According to r²SCAN, BaCeO3 [Imma] has a principal EFG component Vzz at the Ba site of -8.09 ×10²¹ V/m², a ηQ(Ba) of 0.63, a size of the Ba NMR quadrupolar coupling CQ of 46.2 MHz, a highest-frequency Ba NQR line of 24.6 MHz, a principal EFG component Vzz at the Ce site of -5.00 ×10²¹ V/m² and a ηQ(Ce) of 0.64.
At the r²SCAN level, Mg6HgPb2 [P-62m] shows a principal EFG component Vzz at the Pb site of 42.6 ×10²¹ V/m² and a ηQ(Pb) of 0.00.
According to r²SCAN, V4GeSiC2 [P-6m2] has a principal EFG component Vzz at the Ge site of -17.4 ×10²¹ V/m², a ηQ(Ge) of 0.00, a size of the Ge NMR quadrupolar coupling CQ of 82.3 MHz, a highest-frequency Ge NQR line of 13.7 MHz, a principal EFG component Vzz at the Si site of -6.55 ×10²¹ V/m² and a ηQ(Si) of 0.00.
At the r²SCAN level, Mo2Pd5Pt5 [C2/m] shows a principal EFG component Vzz at the Mo site of 2.81 ×10²¹ V/m², a ηQ(Mo) of 0.45, a size of the Mo NMR quadrupolar coupling CQ of 1.50 MHz and a highest-frequency Mo NQR line of 0.433 MHz.
At the r²SCAN level, Sr2Ni3PtSn4 [P-4m2] shows a principal EFG component Vzz at the Sr site of 0.70 ×10²¹ V/m², a ηQ(Sr) of 0.81, a size of the Sr NMR quadrupolar coupling CQ of 5.14 MHz and a highest-frequency Sr NQR line of 0.809 MHz.
According to r²SCAN, La6FeCu2 [P21/c] has a principal EFG component Vzz at the Fe site of -4.46 ×10²¹ V/m², a ηQ(Fe) of 0.24, a principal EFG component Vzz at the Cu site of -2.42 ×10²¹ V/m², a ηQ(Cu) of 0.89, a size of the Cu NMR quadrupolar coupling CQ of 12.9 MHz and a highest-frequency Cu NQR line of 7.23 MHz.
At the r²SCAN level, Fe2RuPt9 [P4/mmm] shows a principal EFG component Vzz at the Fe site of -1.27 ×10²¹ V/m², a ηQ(Fe) of 0.00, a principal EFG component Vzz at the Ru site of -2.41 ×10²¹ V/m², a ηQ(Ru) of 0.00, a size of the Ru NMR quadrupolar coupling CQ of 26.8 MHz and a highest-frequency Ru NQR line of 8.04 MHz.
At the r²SCAN level, YbFe4P12 [Im-3] shows a principal EFG component Vzz at the Yb site of 0.00 ×10²¹ V/m², a principal EFG component Vzz at the Fe site of 4.60 ×10²¹ V/m², a ηQ(Fe) of 0.00, a principal EFG component Vzz at the P site of -5.50 ×10²¹ V/m² and a ηQ(P) of 0.67.
At the r²SCAN+rVV10 level, Y2GeSe [I4_1/amd] shows a principal EFG component Vzz at the Y site of -5.44 ×10²¹ V/m², a ηQ(Y) of 0.85, a principal EFG component Vzz at the Ge site of -1.73 ×10²¹ V/m², a ηQ(Ge) of 0.00, a size of the Ge NMR quadrupolar coupling CQ of 8.21 MHz and a highest-frequency Ge NQR line of 1.37 MHz.
At the r²SCAN level, CaIrGa3Al [Pmma] shows a principal EFG component Vzz at the Ca site of -2.59 ×10²¹ V/m², a ηQ(Ca) of 0.78, a size of the Ca NMR quadrupolar coupling CQ of 2.55 MHz, a highest-frequency Ca NQR line of 0.512 MHz, a principal EFG component Vzz at the Al site of -7.21 ×10²¹ V/m² and a ηQ(Al) of 0.14.
According to r²SCAN, Ti6SnN [R-3m] has a principal EFG component Vzz at the Ti site of -4.38 ×10²¹ V/m², a ηQ(Ti) of 0.66, a size of the Ti NMR quadrupolar coupling CQ of 26.2 MHz, a highest-frequency Ti NQR line of 5.35 MHz, a principal EFG component Vzz at the Sn site of 8.34 ×10²¹ V/m² and a ηQ(Sn) of 0.00.
According to r²SCAN+U, AuIn2PuO8 [C2/m] has a principal EFG component Vzz at the In site of -9.40 ×10²¹ V/m², a ηQ(In) of 0.61, a size of the In NMR quadrupolar coupling CQ of 175 MHz and a highest-frequency In NQR line of 28.3 MHz.
According to r²SCAN+rVV10, K3Y3TiS8 [R-3m] has a principal EFG component Vzz at the K site of -2.29 ×10²¹ V/m², a ηQ(K) of 0.09, a size of the K NMR quadrupolar coupling CQ of 3.34 MHz, a highest-frequency K NQR line of 1.67 MHz, a principal EFG component Vzz at the Y site of 3.40 ×10²¹ V/m² and a ηQ(Y) of 0.11.
At the r²SCAN level, orthorhombic Cu2MnGeSe4 shows a principal EFG component Vzz at the Cu site of -1.66 ×10²¹ V/m², a ηQ(Cu) of 0.64, a size of the Cu NMR quadrupolar coupling CQ of 8.81 MHz, a highest-frequency Cu NQR line of 4.70 MHz, a principal EFG component Vzz at the Mn site of 1.16 ×10²¹ V/m² and a ηQ(Mn) of 0.20.
At the r²SCAN+rVV10 level, Cs2PbCu2Br6 [C2/m] shows a principal EFG component Vzz at the Cs site of 1.19 ×10²¹ V/m², a ηQ(Cs) of 0.42, a size of the Cs NMR quadrupolar coupling CQ of 0.098 MHz, a highest-frequency Cs NQR line of 0.021 MHz, a principal EFG component Vzz at the Pb site of -5.38 ×10²¹ V/m² and a ηQ(Pb) of 0.66.
According to r²SCAN, clinopyroxene ZnSiO3 [C2/c] has a principal EFG component Vzz at the Si site of -2.18 ×10²¹ V/m² and a ηQ(Si) of 0.34.
According to r²SCAN, Pt3AgZn6 [P21/m] has a principal EFG component Vzz at the Ag site of -5.71 ×10²¹ V/m² and a ηQ(Ag) of 0.12.
At the r²SCAN level, ScPt2Ga [Cmcm] shows a principal EFG component Vzz at the Sc site of 2.17 ×10²¹ V/m², a ηQ(Sc) of 0.53, a size of the Sc NMR quadrupolar coupling CQ of 11.5 MHz, a highest-frequency Sc NQR line of 2.40 MHz, a principal EFG component Vzz at the Ga site of 4.16 ×10²¹ V/m² and a ηQ(Ga) of 0.48.
According to r²SCAN+rVV10, CdInPSe [R3m] has a principal EFG component Vzz at the Cd site of -7.65 ×10²¹ V/m², a ηQ(Cd) of 0.00, a principal EFG component Vzz at the In site of 9.56 ×10²¹ V/m², a ηQ(In) of 0.00, a size of the In NMR quadrupolar coupling CQ of 179 MHz and a highest-frequency In NQR line of 29.8 MHz.
At the r²SCAN level, Ac2MgZrO6 [P21/c] shows a principal EFG component Vzz at the Zr site of -1.38 ×10²¹ V/m², a ηQ(Zr) of 0.89, a size of the Zr NMR quadrupolar coupling CQ of 5.89 MHz and a highest-frequency Zr NQR line of 1.58 MHz.
According to r²SCAN, Sr2NiPt3Ga4 [P-4m2] has a principal EFG component Vzz at the Sr site of 2.06 ×10²¹ V/m², a ηQ(Sr) of 0.44, a size of the Sr NMR quadrupolar coupling CQ of 15.2 MHz, a highest-frequency Sr NQR line of 2.49 MHz, a principal EFG component Vzz at the Ni site of 1.90 ×10²¹ V/m² and a ηQ(Ni) of 0.00.
According to r²SCAN, MnPt2Ga2 [Pmmn] has a principal EFG component Vzz at the Mn site of 3.83 ×10²¹ V/m², a ηQ(Mn) of 0.28, a size of the Mn NMR quadrupolar coupling CQ of 30.6 MHz and a highest-frequency Mn NQR line of 9.03 MHz.
At the r²SCAN level, Sr2Pt3AuZn4 [P-4m2] shows a principal EFG component Vzz at the Sr site of -0.91 ×10²¹ V/m², a ηQ(Sr) of 0.76, a size of the Sr NMR quadrupolar coupling CQ of 6.70 MHz and a highest-frequency Sr NQR line of 1.06 MHz.
At the r²SCAN level, BaMg3Pd [Pm-3m] shows a principal EFG component Vzz at the Ba site of 0.00 ×10²¹ V/m², a principal EFG component Vzz at the Mg site of -3.11 ×10²¹ V/m², a ηQ(Mg) of 0.00, a size of the Mg NMR quadrupolar coupling CQ of 14.9 MHz, a highest-frequency Mg NQR line of 4.48 MHz and a principal EFG component Vzz at the Pd site of 0.00 ×10²¹ V/m².